Compound; Space group; System; Functional; Result
Ag5Al; -; thin (11-20)-oriented layer, thickness ≈ 9 Å, indexed as {110} in the underlying cubic cell, Cd substituted for the outermost Ag; HISS; work function 4.1 eV
(10-10)-oriented Li3YAs2 surface; P-3m1, no. 164; 10.9 Å thick film; HSE06; surface energy 1.2 J/m2
ordered ScSe0.8S0.2; I4/m, no. 87; neutral scandium antisite on the selenium site (ScSe), 30-atom supercell; LDA; density of states within about 0.4 eV of the Fermi level 0.662 states/eV per atom
NbTi2SiC4; P3m1; (11-20) surface, 4.9 Å film; PBEsol; density of states within about 0.2 eV of the Fermi level 0.219 states/eV per atom